{"formula": "Ga2TeS", "case": "neutral gallium vacancy (V_Ga) (next to 1 Ga, 2 S and 1 Te) in a sheet, 32-atom supercell, referenced to the pure elements", "xc": "r2SCAN meta-GGA", "energy of formation [eV]": 2.13}
{"formula": "Ir4Co", "case": "thin film exposing the (0001) face, film thickness ~11 Å, {111}-oriented with respect to the parent cubic axes, Pt in place of the outermost Ir", "xc": "MS1", "WF [eV]": 5.73}
{"formula": "RbAgZnS2", "sg": "Cmme", "xc": "GGA-PBEsol", "formation energy [eV per atom]": -0.75}
{"formula": "rhombohedral ScHfP2", "sg": "R-3m", "xc": "PET-MAD-S 1.6 (machine-learned potential)", "formation energy [eV per atom]": -1.55}
{"formula": "monoclinic Sn5Ge4Si", "sg": "Cm", "xc": "MACE-MPA-0 (machine-learned potential)", "formation energy [eV per atom]": 0.07}
{"formula": "tetragonal MgNi2In", "sg": "P4/mmm", "case": "magnesium-site copper (Cu_Mg), 1/8 substitution", "xc": "optB88-vdW", "electronic density of states near the Fermi level (within about 0.4 eV) [states/eV per atom]": 0.535}
{"formula": "SrYAuSe3", "case": "thin film exposing the (010) face, about 8 Å thick, orientation given in the ordered crystal's axes, with tellurium in place of the outermost selenium", "xc": "GGA-PBEsol", "calculated bandgap [eV]": 1.12}
{"formula": "monoclinic AgAuB2O4", "sg": "C2", "xc": "BLYP+D3(BJ)", "remark": "doubtful: it relaxed to a cell whose proportions differ from the given one's by over 8%", "frequency of the highest optical mode at Γ in the computed cell [1/cm]": 1262, "ΔH_mix relative to AgBO2 (C2/c) and AuBO2 (C2/c) [meV/atom]": -15.39}
{"formula": "LaCoAs2", "sg": "I4/mmm", "case": "neutral Co vacancy, 32-atom cell", "xc": "HSE06 hybrid DFT", "remark": "doubtful: the run may have ended in a false, metastable or unconverged electronic or spin state", "electronic density of states near the Fermi level (within about 0.4 eV) [states/eV per atom]": 0.281, "spin polarization near EF [%]": 16.21, "M_tot per cell [μB]": 12.62, "largest local spin magnetic moment μ_spin [μB]": 1.806}
{"formula": "rhombohedral MgNi2In4", "sg": "R-3m", "case": "(10-11) surface, film thickness 11.1 Å", "xc": "WC", "calculated bandgap [eV]": 0.00}
{"formula": "monoclinic WSn3S5Se3", "sg": "Cm", "case": "sulfur-site arsenic (As_S) (site 1 of 3), 1/10 substitution", "xc": "r2SCAN meta-GGA", "ΔE_sub [eV]": 1.47}
{"formula": "orthorhombic Zr3NbN3", "sg": "Cmcm", "case": "(010) surface, film thickness 9.0 Å", "xc": "r2SCAN+SOC", "γ_surf [J m-2]": 1.61}
{"formula": "orthorhombic Ti6CoCu5", "sg": "Cmm2", "xc": "r2SCAN+rVV10", "formation energy [eV per atom]": -0.13}
{"formula": "hexagonal Hf2ZnC", "sg": "P63/mmc", "case": "(10-10) surface, film thickness 8.4 Å", "xc": "PET-MAD-S 1.6 (machine-learned potential)", "γ_surf [J m-2]": 2.34}
{"formula": "orthorhombic BaSr2O3", "sg": "Immm", "xc": "rigid-ion Morse (force field)", "bulk modulus [GPa]": 68}
{"formula": "monoclinic CdGa4O7", "sg": "C2/c", "case": "neutral gallium vacancy (V_Ga) (site 2 of 2), 24-atom supercell", "xc": "r2SCAN meta-GGA", "remark": "doubtful", "calculated largest gap near EF [eV]": 1.387}